[r2SCAN] hexagonal Al6Cu4Ca (P-6m2, hexagonal): G-modulus = 50.8 GPa, Young's modulus = 130 GPa, lateral contraction ratio ν = 0.28, theoretical density = 4.44 g cm⁻³, bulk modulus = 99.8 GPa, AU = 0.46
[r2SCAN+rVV10] orthorhombic Sc2YTe (Cmcm, orthorhombic): G-modulus = 42.3 GPa, Young's modulus = 105 GPa, lateral contraction ratio ν = 0.24, theoretical density = 5.02 g cm⁻³, bulk modulus = 67.9 GPa, AU = 0.27
[r2SCAN+rVV10] rock-salt BaS (Fm-3m): G-modulus = 26.6 GPa, Young's modulus = 67.0 GPa, lateral contraction ratio ν = 0.26, theoretical density = 4.31 g cm⁻³, bulk modulus = 46.7 GPa, AU = 0.96 [measured: density 4.25 g/cm³ (cubic, 298 K), bulk modulus 55.1 GPa (diamond-anvil powder XRD)]
[r2SCAN] rhombohedral ordered Mg0.5Zn0.5TiO3 (R3, rhombohedral): G-modulus = 80.6 GPa, Young's modulus = 211 GPa, lateral contraction ratio ν = 0.31, theoretical density = 4.55 g cm⁻³, bulk modulus = 183 GPa, AU = 0.54
[r2SCAN] tetragonal PtPdCoV (I-4m2, tetragonal): G-modulus = 96.8 GPa, Young's modulus = 249 GPa, lateral contraction ratio ν = 0.29, theoretical density = 12.4 g cm⁻³, bulk modulus = 193 GPa, AU = 0.84
[r2SCAN] La2IrGa3 (Cm): G-modulus = 26.8 GPa, Young's modulus = 72.0 GPa, lateral contraction ratio ν = 0.34, theoretical density = 8.35 g cm⁻³, bulk modulus = 73.1 GPa, AU = 1.3
[r2SCAN] antiperovskite CuCo3N: G-modulus = 100 GPa, Young's modulus = 261 GPa, lateral contraction ratio ν = 0.30, theoretical density = 8.19 g cm⁻³, bulk modulus = 215 GPa, AU = 0.56
[r2SCAN] orthorhombic InNiMg (Fddd, orthorhombic): G-modulus = 37.8 GPa, Young's modulus = 99.2 GPa, lateral contraction ratio ν = 0.31, theoretical density = 6.39 g cm⁻³, bulk modulus = 87.1 GPa, AU = 1.2
[r2SCAN+U] MnVO(PO4) (P-1): G-modulus = 53.9 GPa, Young's modulus = 135 GPa, lateral contraction ratio ν = 0.25, theoretical density = 3.91 g cm⁻³, bulk modulus = 83.7 GPa, AU = 0.81
[r2SCAN] trigonal GaZnAg (P3m1, trigonal): G-modulus = 14.9 GPa, Young's modulus = 42.4 GPa, lateral contraction ratio ν = 0.42, theoretical density = 8.28 g cm⁻³, bulk modulus = 84.6 GPa, AU = 6.7
[r2SCAN+U] rhombohedral SnMnY2O6 (R3, rhombohedral): G-modulus = 58.4 GPa, Young's modulus = 154 GPa, lateral contraction ratio ν = 0.31, theoretical density = 5.66 g cm⁻³, bulk modulus = 131 GPa, AU = 0.28
[r2SCAN] monoclinic Ga2AgSc8 (C2/m, monoclinic): G-modulus = 28.3 GPa, Young's modulus = 74.3 GPa, lateral contraction ratio ν = 0.31, theoretical density = 4.14 g cm⁻³, bulk modulus = 65.0 GPa, AU = 1.7
[r2SCAN] monoclinic Pt3Rh3V2 (Pm, monoclinic): G-modulus = 107 GPa, Young's modulus = 282 GPa, lateral contraction ratio ν = 0.32, theoretical density = 14.7 g cm⁻³, bulk modulus = 259 GPa, AU = 0.14
[r2SCAN+rVV10] SrCaMgSbAs (Cmc21): G-modulus = 30.7 GPa, Young's modulus = 74.6 GPa, lateral contraction ratio ν = 0.21, theoretical density = 4.07 g cm⁻³, bulk modulus = 42.9 GPa, AU = 0.13
[r2SCAN] tetragonal ordered LaPd2In0.5Ga1.5 (P-4m2, tetragonal): G-modulus = 16.0 GPa, Young's modulus = 45.7 GPa, lateral contraction ratio ν = 0.43, theoretical density = 8.37 g cm⁻³, bulk modulus = 102 GPa, AU = 2.4
[r2SCAN] hexagonal InNi2Sr (P63/mmc, hexagonal): G-modulus = 23.5 GPa, Young's modulus = 62.7 GPa, lateral contraction ratio ν = 0.33, theoretical density = 6.10 g cm⁻³, bulk modulus = 58.0 GPa, AU = 1.8